First-principles data

When the reaction BuPO3H2 → O2P(OH)Bu* + H* (by O-H scission, on the surface's metal atoms; BuPO3H2 = butylphosphonic acid) on bare cubic TaN(100), distorted (cell footprint 1.54 nm²) is calculated with optB88-vdW//r2SCAN+rVV10 (remark: r2SCAN+rVV10 missed its lab check on barriers; a structure isn't fully relaxed; its electronic state is in doubt; the adsorbed molecule has all but reacted; the ideal slab's distortion is peculiar to this cell), the transition-state energy relative to the adsorbed state is 0.77 eV. When an O atom (bonded to 2 In and 2 Zn at 1.95 to 2.35 Å) in a-InGaZnO (In:Ga:Zn = 5:1:3) (quenched structure 4, no defects) is calculated with r²SCAN (remark: such values missed their lab check; a learned potential made the glass), the ¹⁷O C_Q is 2.30 MHz and the quadrupolar asymmetry parameter ηQ is 0.69.